Simulation summary

* GaSb in F-43m, no. 216, relaxed [111] tensile loading at a fixed hydrostatic pressure of 8 GPa, with the pressurized crystal as the stress and strain reference: HSE06 on r2SCAN geometries (remark: not checked against measurements; a rough estimate, from a coarse k-mesh) estimated ideal tensile strength σ_ideal at the r2SCAN peak-stress strain 18.6 GPa
* Σ13 (431)[-111] symmetric tilt grain boundary in bcc Mo, 0 K tensile test along the GB normal without lateral cell relaxation, 450 eV cutoff, 40-site bicrystal with a minimum width of 2.7 Å and a boundary every 13 Å: RPBE (remark: not checked against measurements; usually a few % past an instability) peak normal stress σ_max in an ab initio tensile test 26.5 GPa
* InP in F-43m, ordered alloy with Be on 1 of 8 In sites, neutral In7BeP8 cell of symmetry F-43m, in tension along [111], other stresses relaxed: HSE06 on r2SCAN geometries (remark: not checked against measurements; a rough estimate, from a coarse k-mesh; earlier instabilities weren't tested) estimated ideal tensile strength σ_ideal at the r2SCAN peak-stress strain 10.9 GPa
* Ru in P63/mmc, ordered alloy with Ir on 1 of 16 Ru sites, neutral Ru15Ir cell of symmetry P-6m2, in tension along [0001], other stresses relaxed: RPBE (remark: not checked against measurements; earlier instabilities weren't tested; the pure host has one before its peak) ideal strength in tension (first peak of the true stress vs. strain curve) 39.1 GPa, critical engineering strain ε_c at peak tensile stress 11.2 %
* the (11-21)[1-100] symmetric tilt grain boundary in hcp Ti, pulled along its normal at 0 K with the lateral lattice held, 36-site bicrystal 5.1 Å across at its narrowest with boundaries 13 Å apart, 520 eV cutoff: RPBE (remark: not checked against measurements; a lower structure of the boundary may exist; the cell's two boundaries interact; usually a few % past an instability) peak normal stress σ_max in an ab initio tensile test 16.2 GPa
* Ga2O3 in R-3c, corundum-type structure, in tension along [2-1-10], other stresses relaxed: r²SCAN (remark: this method missed its lab check; in r2SCAN an instability sets in before the peak) ideal strength in tension (first peak of the true stress vs. strain curve) 25.5 GPa, σ_ideal/E 0.085
* Σ3 (112)[1-10] symmetric tilt GB of CsCl-prototype NiAl, 0 K tensile test along the GB normal without lateral cell relaxation, 450 eV cutoff, 44-site bicrystal with a minimum width of 4.0 Å and a boundary every 13 Å: GGA-PBEsol (remark: not checked against measurements; usually a few % past an instability) peak normal stress σ_max in an ab initio tensile test 23.5 GPa
* Cu in Fm-3m, ordered alloy with Ge on 1 of 16 Cu sites, neutral Cu15Ge cell of symmetry Im-3m, in tension along [110], other stresses relaxed: RPBE (remark: not checked against measurements; earlier instabilities weren't tested) ideal strength in tension (first peak of the true stress vs. strain curve) 4.09 GPa, critical engineering strain ε_c at peak tensile stress 7.5 %, change in ideal tensile strength relative to the pure host -7.7 %
* NiSi2 in Fm-3m, no. 225, C1 (fluorite) structure, fully relaxed tensile deformation in the [111] direction: GGA-PBEsol (remark: the same calculation in r2SCAN missed its lab check; in r2SCAN an instability sets in before the peak) ideal strength in tension (first peak of the true stress vs. strain curve) 25.2 GPa
* Σ3 (112)[1-10] symmetric tilt GB of CsCl-prototype IrAl, 0 K tensile test along the GB normal without lateral cell relaxation, 450 eV cutoff, 40-site bicrystal with a minimum width of 4.2 Å and a boundary every 12 Å: RPBE (remark: not checked against measurements; usually a few % past an instability) peak normal stress σ_max in an ab initio tensile test 26.1 GPa
* InAs in F-43m, under a constant hydrostatic pressure of 4 GPa, in tension along [100], other stresses relaxed, stress and strain counted from the hydrostatic state: RPBE (remark: not checked against measurements; in r2SCAN an instability sets in before the peak) ideal strength in tension (first peak of the true stress vs. strain curve) 13.3 GPa, critical engineering strain ε_c at peak tensile stress 30 %
* TiN in Fm-3m, no. 225, ordered alloy with Si substituting for 1 of 8 N atoms, neutral Ti8N7Si cell of symmetry Fm-3m, in tension along [100], other stresses relaxed: RPBE (remark: not checked against measurements; earlier instabilities weren't tested; the pure host has one before its peak) ideal strength in tension (first peak of the true stress vs. strain curve) 24.5 GPa, critical engineering strain ε_c at peak tensile stress 15 %, change in ideal tensile strength relative to the pure host -7.2 %
* Ge in Fd-3m, no. 227, ordered alloy with As substituting for 1 of 16 Ge atoms, F-43m Ge15As cell, zero net charge, [111] tensile loading, transverse and shear stresses relaxed: r²SCAN (remark: not checked against measurements; earlier instabilities weren't tested) ideal strength in tension (first peak of the true stress vs. strain curve) 12.4 GPa, critical engineering strain ε_c at peak tensile stress 17.5 %, change in ideal tensile strength relative to the pure host -14.6 %
* PtAl2 in Fm-3m, no. 225, CaF2-type, uniaxial tensile stress along [111] superimposed on a fixed hydrostatic pressure of 8 GPa, other stresses relaxed, stress and strain measured from the pressurized state: r²SCAN (remark: not checked against measurements; in r2SCAN an instability sets in before the peak) ideal strength in tension (first peak of the true stress vs. strain curve) 24.7 GPa, critical engineering strain ε_c at peak tensile stress 32.5 %
* ScN in Fm-3m, no. 225, under [100] uniaxial tensile stress: GGA-PBEsol (remark: the same calculation in r2SCAN missed its lab check; in r2SCAN an instability sets in before the peak) ideal strength in tension (first peak of the true stress vs. strain curve) 24.7 GPa
* CoAl in Pm-3m, in tension along [211], other stresses relaxed: r²SCAN (remark: this method missed its lab check; run without spin, though a magnetic state lies lower at the highest stress) ideal strength in tension (first peak of the true stress vs. strain curve) 27.7 GPa, σ_ideal/E 0.078